First-principles data

## oxidative attack of peracetic acid on the Ge–Si bond of GeH(GeH₃)(SiH₃)–SiH₃ (a cluster mimicking SiGe) in aqueous medium, 3 further explicit waters, etchant at 1 mol/L, one-step oxidation
PBE0-D3(BJ)/SMD//B3LYP-D4 results
remark: this method missed its lab check; the change with temperature is unreliable; ωB97M-V's barriers for Ge and SiGe are far above those from measured etch rates
log10(k_Eyring/s⁻¹) per bond at 80 °C with 1 mol/L etchant: -3.1

## hexagonal AlN in P6₃mc, Al primary knock-on atom (PKA), wurtzite structure, bonded to 4 N, 192-atom cell at 0 K, kicked about 3° off the line of one of its bonds, towards that neighbour, 3° from pointing at a bonded neighbour, 108° from the c axis, on a line that passes 0.1 Å from the N atom 1.9 Å ahead, one trajectory after a recoil of 20.6 eV
PBEsol on r2SCAN geometries results
remark: not checked against measurements
total formation energy of the relaxed residual defects: 7.98 eV

## Ru(0001) with a quarter monolayer of atomic oxygen adsorbed at hcp hollows in a (2×2) arrangement, surface Ru atom (bonded to O and 9 Ru, and to B of the adsorbate; 1.2 Å below the adsorbate-free surface's top heavy atom) beside reacted BH3 (split into BH2 (on O and Ru) and H (on Ru)), coverage 0.99 per nm²
r2SCAN on r2SCAN+rVV10 geometries results
remark: other products may be lower
ground-state QTAIM charge of Ru: 0.20 e
Q_Bader of Ru (final state, incl. core-hole charge): -0.12 e

## tetragonal Hf₂Si in I4/mcm, silicon antisite on the hafnium site
RPBE + dilute-defect thermodynamics results
remark: not checked against measurements
E_f^eff (300 °C, stoichiometric): 2.45 eV
apparent activation energy of defect formation at 300 °C for a 0.2 at.% Hf excess: 6.07 eV
apparent activation energy of defect formation at 300 °C for a 0.2 at.% Si excess: 0.00 eV

## NH₂/NH-terminated amorphous Si₃N₄ (4.3 NH₂/nm², 4.3 NH/nm²), reaction N-H* + MoOF4 → N-MoOF3* + HF, 1.16 nm² cell, gas at 10 Pa
transition-state theory on r2SCAN+rVV10 results
remark: this method missed its lab check on sticking probabilities; an electron probably moves on adsorption; its edge-sharing tetrahedra may be unusually reactive; one patch of a glass that a learned potential made; the slab has a lower form; with estimated vibrations
Arrhenius Ea of the reaction from the adsorbed state at 250 °C: 0.82 eV
log10 of the frequency factor for reaction of the adsorbed molecule in s⁻¹ at 250 °C: 14.1
log10 of the rate constant from the adsorbed state in s⁻¹ at 250 °C: 6.2

## ZrO2 in P42/nmc, tetragonal structure, in shear on (011) along [100], other stresses relaxed
r²SCAN results
strain normal to the shear plane at 1.4% shear strain: 0.0 %
strain normal to the shear plane at 2.4% shear strain: 0.0 %
strain normal to the shear plane at 3% shear strain: -0.1 %
strain normal to the shear plane at 3.5% shear strain: -0.1 %
strain normal to the shear plane at 3.9% shear strain: -0.2 %
strain normal to the shear plane at 4.4% shear strain: -0.2 %

## COS adsorbed on α-cristobalite SiO2(101) with 4.9 single silanols per nm², coverage 0.61 per nm², intact
r2SCAN+rVV10 results
remark: this method missed its lab check
adsorption energy (negative if bound): -0.33 eV

## gaseous RhMeCl, name: chloro(methyl)rhodium
binary-encounter-Bethe (BEB) theory on Hartree-Fock orbitals with an ωB97M-V threshold results
remark: not checked against measurements; Hartree-Fock's electronic state may differ from DFT's
total electron-impact ionization cross section Q_ion(10 eV): 0.158 Å²
total electron-impact ionization cross section Q_ion(12 eV): 0.755 Å²
total electron-impact ionization cross section Q_ion(15 eV): 2.25 Å²
total electron-impact ionization cross section Q_ion(20 eV): 4.95 Å²
total electron-impact ionization cross section Q_ion(30 eV): 8.50 Å²
total electron-impact ionization cross section Q_ion(50 eV): 11.4 Å²

## hydrolysis of the Si–F bond in Si(SiH₃)₃–F (a cluster model of halogen-etched silicon) in aqueous solution, 6 further explicit waters, in pure water, associative path
ωB97M-V/SMD//B3LYP-D4 results
remark: this method missed its lab check; no saddle was found, so a constrained structure stands in for it
electronic energy of the first transition state (Si-O bond formation) relative to the separated reactants: -13.2 kJ/mol

## the gas-phase reaction MoOF3 → MoF3 + O
CCSD(T)//PBE0-D3(BJ) results
remark: not checked against measurements
bond dissociation enthalpy at 298 K: 579.2 kJ/mol

## polar orthorhombic (Pca21) HfO2 with Zr on 75% of the cation sites, with the dopants filling adjacent cation planes in turn, normal to the polar phase's c axis, stress-free, Zr24Hf8O64 cell, uniform polarization reversal through the tetragonal structure
HSE06 on r2SCAN+rVV10 geometries results
remark: not checked against measurements
switching barrier Eb: 50.0 meV per formula unit

## Σ77 (8-23)[11-2] symmetric tilt grain boundary in diamond-cubic Si
r²SCAN results
remark: not checked against measurements
work of decohesion to relaxed, pristine free surfaces: 2.33 J m⁻²
bulk W_sep on the GB planes: 3.12 J m⁻²

## amorphous Si4O5N2, reaction Si-O + HF → Si-F + H-O of one molecule with one Si-O bond, at one 1.65 Å bond picked for a low product, with the attacked Si bonded to 2 O and 2 N, and the leaving O to 2 Si at an angle of 91° to the bond
PBE0-D3(BJ) on r2SCAN+rVV10 geometries results
remark: not checked against measurements; a learned potential made the glass
E(pre-reaction complex) − E(empty glass) − E(free molecule): -0.02 eV

## orthorhombic Sc₃OsC₄ in Immm, r2SCAN structure, axes a < b < c
r²SCAN results
G/A (ballistic) across (111): 0.454 ×10¹⁵ S/m²

## pseudomorphic V/Nb(100)
rev-vdW-DF2 results
remark: the same calculation in r2SCAN+rVV10 missed its lab check on wetting; the program warned about an electronic state
average energy per atom to desorb the whole first monolayer as free atoms: 5.40 eV

## aqueous conversion of [In(C2H7NO)2(H2O)2]³⁺ (distorted octahedral, singlet, ligand bound by 2 alcohol OH and 2 amine N, protonated at coordinated alcohol O ×2) to [In(C2H7NO)2(H2O)4]³⁺ (pentagonal bipyramidal, singlet, ligand bound by 1 alcohol OH and 2 amine N, protonated at alcohol O and coordinated alcohol O), balanced by liquid water; ligand, in any protonation state: ethanolamine
r2SCAN-D4/SMD//B3LYP-D4 with no outer waters results
remark: not checked against measurements
standard Gibbs free energy change at 25 °C: 18.1 kJ/mol

## 4H-SiC (P63mc) with a substitutional Sb concentration of 1.0×10²¹/cm³ (2.08% of Si lattice sites), periodic array of neutral dopants, site beside 4 C (hexagonal), at the undoped r2SCAN lattice, site symmetry 3m, no spin-orbit coupling
r²SCAN results
remark: not checked against measurements; another form is close in energy, and other methods may prefer it
electron–dopant scattering potential (rms matrix element × cell volume) for states 1.18 Å⁻¹ apart and 0.00 eV from the band edge: 15 eV Å³

## gaseous BFCl, name: chlorofluoroboron
binary-encounter-Bethe (BEB) theory on Hartree-Fock orbitals with an ωB97M-V threshold results
remark: not checked against measurements
maximum total ionisation cross section by electron impact: 5.54 Å²
electron energy at the ionization cross section maximum: 82 eV

## a shorted capacitor of tetragonal (P4mm) BaTiO3 (001) between MoO2-ended SrMoO3(001) electrodes, 17 cation planes thick, ending in BaO, cubic perovskite SrMoO3 strained to fit the film, abrupt single-domain model
r2SCAN+rVV10 results
remark: not checked against measurements; carriers spilled into the film in r2SCAN+rVV10, so barriers and fields reflect a pinned band edge, not the interface
out-of-plane zero-field polarization of the structure at the film center: 24.9 μC/cm2
electric displacement field (D) at the film midplane: 24.0 μC/cm2

## cubic Al₂Sc in Fd3̄m, stoichiometric crystal
r2SCAN + transition-state theory with r2SCAN vibrations results
remark: this method missed its lab check on diffusion in compounds; a lower path may exist
Ea of the net-transport (non-tracer) diffusivity of Sc at 300 °C: 2.94 eV
log10 of the mass-transport (non-tracer) diffusion coefficient of Sc in cm²/s at 100 °C: -41.0
log10 of the mass-transport (non-tracer) diffusion coefficient of Sc in cm²/s at 300 °C: -27.2
log10 of the mass-transport (non-tracer) diffusion coefficient of Sc in cm²/s at 400 °C: -23.3
pre-exponential factor of the net-transport (not tracer) diffusion coefficient of Sc: 0.05 cm²/s
activation volume for net-transport (non-tracer) diffusion of Sc: 1.45 atomic volumes

## low-density a-InGaZnO₄ model with ρ = 5.53 g·cm⁻³, O atom (bonded to 2 Ga and 1 Zn; 2.80 Å from the defect) at an O vacancy holding one H (charge -1; as H on metal; the missing O was bonded to 3 In and 1 Ga; nearest metals Ga at 2.0 Å, In at 2.2 Å, In at 2.3 Å, In at 2.7 Å and In at 3.0 Å)
r²SCAN results
remark: not checked against measurements; a learned potential made the glass; metals trap two of the electrons, and in HSE06 such forms are almost never as stable as charge +1; without the cell's charged background, about 0.2 eV higher per unit of positive charge; with the core hole its sign may differ
ΔEB(O 1s, initial state) with respect to the pristine-film O average: 0.28 eV
change in the atom's initial-state O 1s binding energy on introducing the defect: 0.12 eV

## Al(CH₃)₂Cl + SiH₄ → Al(SiH₃)(CH₃)Cl + CH₄ (silylation, gas phase)
transition-state theory with Eckart tunneling on PW6B95-D3(BJ)//ωB97X-D3(BJ) results
remark: not checked against measurements
decadic logarithm of the reaction rate constant in cm³ per molecule per second at 100 °C in the high-pressure limit: -31.7
decadic logarithm of the reaction rate constant in cm³ per molecule per second at 200 °C in the high-pressure limit: -27.8
decadic logarithm of the reaction rate constant in cm³ per molecule per second at 300 °C in the high-pressure limit: -25.2
decadic logarithm of the reaction rate constant in cm³ per molecule per second at 400 °C in the high-pressure limit: -23.3

## V_O with added H near the a-SiO₂/a-InGaZnO₄ interface (model 2), 3.4 Å into the amorphous InGaZnO4 from interface 2
HISS results
remark: one site in one model; includes a wider rearrangement of the stack; a lower structure may be missing; the passivant doesn't stay bonded at the defect; its depth differs with its charge; not checked against measurements
E_reaction (passivation, H₂ reservoir) at EF = E_midgap of amorphous InGaZnO₄, negative for exothermic: -2.08 eV

## a-Al₂O₃ terminated by OH at an areal density of 7.2 nm⁻², band of the Al-O stretch of OH bonded to Al (the highest in wavenumber of 3 such; one mode per cell), 1.1 nm² cell
GGA-PBEsol results
remark: one small patch, and a learned potential made the glass
avg. bond length (stretching bonds): 1.727 Å

## an extra Sr atom in amorphous Si3N4, charge +2, mean over cells' lowest sites
r²SCAN results
remark: a learned potential made the glass; the guest binds to a flaw of the glass in some cells
Bader charge of Sr: 1.57 e
total spin moment of the cell: 0 μ_B

## gaseous SiF2(NEtMe), name: (ethylmethylamido)difluorosilicon
ωB97M-V//ωB97X-D3(BJ) results
remark: not checked against measurements
VIE: 8.09 eV
adiabatic ionization energy: 6.92 eV
VEA: 0.97 eV
adiabatic electron affinity EA_ad: 1.90 eV
E(neutral) − E(anion) at the anion's equilibrium geometry: 2.73 eV

## the gas-phase dissociative ionization e⁻ + IrCp(CO)(N2) → IrCp(N2) + CO⁺ + 2 e⁻
B2GP-PLYP-D3(BJ)//ωB97X-D3(BJ) results
remark: not checked against measurements
thermodynamic threshold (T = 0 K): 17.12 eV

## water molecule taken up intact or as two OH groups by an amorphous oxide of indium, gallium and zinc in the atomic ratio 3:2:1, at a site beside a void where it rests at charge 0 as two hydroxyls, with O bonded to In at 2.19 Å, In at 2.27 Å, In at 2.38 Å, and O bonded to Ga at 1.96 Å, Ga at 2.02 Å
r²SCAN results
remark: a learned potential made the glass; not checked against measurements, and a related check on crystals missed; one site in one model
E_2OH − E_molecule: -0.18 eV

## third intermediate in the aqueous cleavage of the Si-O bond of SiH-O at a corner of the cage Si4O6, whose other corners bear H (a cluster model of hydrogen silsesquioxane) by water (helped by H3PO4), 3 further explicit waters, etchant at 1 mol/L, associative path; at this point: adduct
B3LYP-D4/C-PCM results
length of the Si–O bond to the leaving group: 1.712 Å

## SiH3N(CH3)2 adsorbed on Ni/Si-terminated NiSi(111) precovered with 1.7 CH2CHCH2 per nm², 1.16 nm² cell
RPBE//rev-vdW-DF2 results
remark: the same calculation in rev-vdW-DF2 missed its lab check on clean surfaces; an adsorbed state may be short-lived
adsorption energy E_ads (negative = bound): 0.35 eV

## initially clean amorphous HfO₂ with 5.0 O atoms per nm² replaced by S, reaction O(surface) + 1/2 S2(g) → S(surface) + 1/2 O2(g), 1.20 nm² cell
r2SCAN+rVV10 results
remark: not checked against measurements; a rebuilt layer, which a real surface needn't reach; one patch of a glass that a learned potential made
cumulative average reaction energy up to this coverage, starting from zero: 1.81 eV

## gas-phase reaction Sn(NH₂)₂⁻ → Sn(NH₂) + NH₂⁻
ωB97M-V//ωB97X-D3(BJ) results
remark: not checked against measurements
dissociation energy D_0: 2.62 eV